{"formula": "MoYC2", "sg": "#62", "xc": "PBEsol", "V/N [Å3/atom]": 13}